Sn3BrF5 (P21/c)
functional: r²SCAN
static ε_r: 26.9

C10H16CoO10 (P-1)
functional: r²SCAN+U+rVV10 and HSE06
static ε_r: 4.5

SeO2 (P212121)
functional: r²SCAN+rVV10 and r²SCAN
wavenumber of the most intense infrared band: 531 cm⁻¹
absolute infrared intensity of the most intense band: 486 km/mol
total infrared intensity: 2272 km/mol
wavenumber of the highest-lying longitudinal polar phonon: 975 cm⁻¹

NbRhGe (Pnma), free holes
functional: HSE06 with spin–orbit coupling
thermoelectric power (TEP) at 300 K with doping of 1e+18 per cubic centimetre: 15 μV/K
thermoelectric power (TEP) at 300 K with doping of 1e+19 per cubic centimetre: 15 μV/K
thermoelectric power (TEP) at 300 K with doping of 1e+20 per cubic centimetre: 16 μV/K
thermoelectric power (TEP) at 300 K with doping of 1e+21 per cubic centimetre: 13 μV/K

MnV2Se2S2 (C2/m)
functional: r²SCAN
rms atomic displacement of manganese per Cartesian direction at 0 K: 0.051 angstrom
rms atomic displacement of vanadium per Cartesian direction at 0 K: 0.043 angstrom
rms atomic displacement of selenium per Cartesian direction at 0 K: 0.039 angstrom
rms atomic displacement of sulfur per Cartesian direction at 0 K: 0.049 angstrom

Ba3Y2O6 (I4/mmm)
functional: r²SCAN
remark: has imaginary modes
softest phonon mode frequency (negative if unstable): -83 cm⁻¹
maximum phonon wavenumber: 662 cm⁻¹
highest LO phonon frequency at Γ: 647 cm⁻¹

Cu2FeAlO4 (P-3m1), at 300 K
functional: r²SCAN+U
lattice thermal conductivity: 30 W/m·K
κ_L (isotopically pure): 30 W/m·K
lattice thermal conductivity at a grain size of 100 nm: 14 W/m·K
phononic thermal diffusivity: 10 mm²/s
C_V: 2.93 MJ/(m³ K)
heat-capacity-weighted relative anharmonic linewidth (% of phonon frequency): 1.7

WCoP2 (P63/mmc)
functional: r²SCAN
rms atomic displacement of tungsten per Cartesian direction at 298 K: 0.050 angstrom
rms atomic displacement of cobalt per Cartesian direction at 298 K: 0.066 angstrom
rms atomic displacement of phosphorus per Cartesian direction at 298 K: 0.061 angstrom

cubic SnWO4
functional: r²SCAN
max. EO coefficient r_ij: 0.32 pm/V
largest product of the cubed refractive index and the Pockels coefficient: 2.58 pm/V
largest n³r divided by the dielectric constant along the field: 0.17 pm/V
refractive index (RI): 2.003

anatase (TiO2), calculated at 300 K
functional: r²SCAN
median v_g (heat carriers, lowest-κ direction): 2.8 km s⁻¹
κ-weighted median phonon lifetime for transport along the least conductive direction: 8.1 ps

ZrIr (Cmcm)
functional: r²SCAN
phonon contribution to the Helmholtz free energy (T = 50 K): 25 meV/atom
phonon contribution to the Helmholtz free energy (T = 100 K): 21 meV/atom
phonon contribution to the Helmholtz free energy (T = 200 K): -2 meV/atom
phonon contribution to the Helmholtz free energy (T = 298 K): -35 meV/atom
phonon contribution to the Helmholtz free energy (T = 600 K): -182 meV/atom
phonon contribution to the Helmholtz free energy (T = 1000 K): -436 meV/atom

AlTeS3 (P21/c)
functional: r²SCAN+rVV10
phonon contribution to the Helmholtz free energy (T = 50 K): 41 meV/atom
phonon contribution to the Helmholtz free energy (T = 100 K): 37 meV/atom
phonon contribution to the Helmholtz free energy (T = 200 K): 19 meV/atom
phonon contribution to the Helmholtz free energy (T = 298 K): -9 meV/atom
phonon contribution to the Helmholtz free energy (T = 600 K): -134 meV/atom
phonon contribution to the Helmholtz free energy (T = 1000 K): -359 meV/atom